Computed values

Te-substitutional O in freestanding ML 2H-MoTe2 by r2SCAN+rVV10 with spin–orbit coupling (remark: such values missed their lab check) → acceptor ionization energy (0/1-) 1.22 eV, charge-state transition level (0/1-) under the CBM -0.18 eV, (0/-1) transition level referenced to vacuum -3.73 eV
amorphous Al2O3 surface with an OH density of 7.2 nm⁻², reaction O-H* + hexyne → O-(hexyne·H)* (hexyne = 3-hexyne), cell footprint 1.11 nm², gas pressure set to 10 Pa by transition-state theory on ωB97M-V//r2SCAN+rVV10 (remark: r2SCAN+rVV10 missed its lab check on sticking probabilities; a lower path may exist; includes a surface proton's move; one patch of a glass that a learned potential made; the product can fall back, so it assumes a further step that takes 1 s; the slab has a lower form) → base-10 logarithm of the per-site net rate in s⁻¹ at 150 °C, assuming no competing reactions -16.3, base-10 logarithm of the per-site net rate in s⁻¹ at 250 °C, assuming no competing reactions -13.5, base-10 logarithm of the per-site net rate in s⁻¹ at 350 °C, assuming no competing reactions -11.7, base-10 logarithm of the per-site net rate in s⁻¹ at 450 °C, assuming no competing reactions -11.6
HF2⁻-induced Si–Si bond breaking in SiH(OSiH3)(SiH3)–SiH3 in water (cluster model for native silicon oxide), 3 extra explicit H2O, [etchant] = 1 M, associative pathway by PBE0-D3(BJ)/SMD//B3LYP-D4 (remark: this method missed its lab check; no saddle was found, so a constrained structure stands in for it) → ΔG of TS1 for Si-F bond formation at 25 °C with respect to the separate reactants 85.9 kJ mol⁻¹
amorphous SiO2 with 4.1 OH per nm², reaction O-[C3H9Si]* + MoCp2H2 → O-MoH(C5H5)2* + [C3H9Si]H (MoCp2H2 = bis(cyclopentadienyl)dihydridomolybdenum) at a full inhibitor layer of (dimethylamino)trimethylsilane (bound by SiMe3(NMe2) + H* → SiC3H9* + C2H7N; 2.8 per nm²), 1.45 nm² cell, gas at 10 Pa by transition-state theory on ωB97M-V//r2SCAN+rVV10 (remark: not checked against measurements; a spectator ligand has slipped on or left its metal; one patch of a glass that a learned potential made; the slab has a lower form; with estimated vibrations) → base-10 logarithm of the per-site net rate in s⁻¹ at 150 °C, assuming no competing reactions -36.4, base-10 logarithm of the per-site net rate in s⁻¹ at 250 °C, assuming no competing reactions -29.5, base-10 logarithm of the per-site net rate in s⁻¹ at 350 °C, assuming no competing reactions -24.8
polar orthorhombic Pca2₁ ZrO2 with Y on an Zr site paired with a vacant O site at the 180° domain wall on (010), for a complex in the +1 charge state at (0, 0, 0) and (0.25, -0.25, 0.25) of the nonpolar parent cell, one per 54 Å² of wall, 3-fold oxygen site, tetragonal distortion inverted, polar layers in registry, Pbca-like wall advancing as O moves through the cation plane by r2SCAN on r2SCAN+rVV10 geometries (remark: not checked against measurements) → barrier to domain-wall motion in the defect-free reference, same wall area 0.688 eV
Ta6Ga5 (P63/mmc), at the r2SCAN equilibrium geometry by r2SCAN + Boltzmann transport with a constant mean free path (remark: this method missed its lab check) → apparent charge-carrier density from the modulus of the mean Hall constant at 295 K 0.870 ×10²² cm⁻³, μH(295 K) per nm of mean free path 3.38 cm² V⁻¹ s⁻¹
amorphous Al2SiO5, reaction Si-O + H2O → Si-OH + H-O of one molecule with one Si-O bond, at the bond with the lowest transition state found by rev-vdW-DF2 on r2SCAN+rVV10 geometries (remark: barely checked against measurements; a learned potential made the glass; probably about 0.2 eV too low, to judge by coupled cluster on molecules; the search is unsure in glasses with a metal; the attacked bond doesn't fully break; includes the molecule's move from another atom, where it may react more easily) → ETS − E(lowest state of the molecule beside the bond) 0.51 eV
formation of HCN* and H* from CHNH* on the Mo/N-terminated β-Mo2N(001) slab by harmonic transition-state theory on rev-vdW-DF2 (remark: this method missed its lab check on barriers) → lg(k_fwd/s⁻¹) at 200 °C 3.1, lg(k_fwd/s⁻¹) at 300 °C 4.9, lg(k_fwd/s⁻¹) at 400 °C 6.2, log10 of the reverse rate coefficient in s⁻¹ per surface site at 300 °C, for unit coverages of the reacting species 3.1
gas-phase DEA reaction AlClI + e⁻ → AlI⁻ + Cl by CCSD(T)//ωB97X-D3(BJ) (remark: not checked against measurements) → thermodynamic threshold energy at 0 K 2.55 eV
gaseous TaOF, name: fluorooxotantalum by B2GP-PLYP-D3(BJ)//ωB97X-D3(BJ) (remark: not checked against measurements) → vertical ionization energy 8.13 eV, first adiabatic ionization energy 8.04 eV, vertical EA 1.39 eV, EA_ad 1.65 eV
Al7BN8 (Cm), C(B), ordered phase of the alloy by r2SCAN with HSE06 band edges (remark: this method missed its lab check) → highest stable charge state 1 e, lowest charge state that is stable -1 e
amorphous In2O3, O atom (neighbours In at 2.08 Å (which has 5 O), In at 2.08 Å (5 O), In at 2.30 Å (6 O)), defect-free, quenched sample 3, 1 eV broadening, energy scale calibrated to ZnO's measured peak by LAK with a full core hole on r2SCAN geometries (remark: such values missed their lab check; a learned potential made the glass) → leading-edge position of the O K-edge XAS at σ_abs = 0.25 Mb 530.59 eV, O K-edge absorption centroid position in the 528–548 eV window 538.10 eV, O K-edge NEXAFS peak position (1st of 3) 532.7 eV, energy of the 2nd of 3 peaks in the O K-edge XANES 537.2 eV, O K-edge absorption peak energy (3rd of 3 peaks) 545.2 eV